DFT results

Crystal, System, Method, Remark, Result
initially clean amorphous InGaZnO4 after adsorption of 6.0 HF/nm², 1.16 nm² cell, r2SCAN+rVV10, "a rebuilt layer, which a real surface needn't reach; from a provisional projection; one patch of a glass that a learned potential made", "mean ICOHP per H-O bond, added H with 1 O neighbors -9.22 eV; ⟨ICOBI⟩(H–O), added H, CN_O = 1 0.77"
amorphous SiO2 film surface with an areal OH density of 4.1/nm², "reaction [C6H4N3]* + Mo(CO)6 → [C6H4N3]Mo(CO)5* + CO at a full inhibitor layer of benzotriazole (bound by benzotriazole + OH* → C6H4N3* + H2O; 2.1 per nm²), 1.45 nm² cell", optB88-vdW//r2SCAN+rVV10, not checked against measurements; one patch of a glass that a learned potential made; the slab has a lower form, ΔEr for forming the adsorbed products from the non-interacting reactants -0.31 eV; energy of the separated products relative to the separated reactants -0.07 eV